Computed values

monoclinic AgCuInCl₆ [No. 5] by HSE06 -> calculated least direct gap 1.99 eV